First-principles data

Calculations on P63/mmc Ti2AlN(10-10) on F-43m GaSb(110) with r2SCAN+rVV10 with HSE06 band edges (remark: this method failed a lab check: a barrier's change between two metals on one substrate) yield an electron barrier height of 0.508 eV and a hole barrier height of 0.106 eV.
With r2SCAN+rVV10, we obtain for 1L-BiBrTe/1L-HfNBr an E_bind of 12.2 meV Å⁻², an interlayer separation of 3.68 angstrom and an interface dipole of 0.0627 eV.
Calculations on Cd1 Hg3 O16 Pb1 Sn3 Zn4 (space group P1) with r2SCAN meta-GGA yield a decomposition energy ΔE_d (compound minus competing phases) of 48 meV/atom and a cohesive energy of 3.65 eV atom⁻¹.
With r2SCAN+rVV10 with HSE06 band edges, we obtain for TbZn(110) (Pm-3m)/BP(110) (F-43m) (remark: this method failed a lab check: a barrier's change between two metals on one substrate; 4f levels left out) an electron barrier height of 1.31 eV and a hole barrier height of 0.637 eV.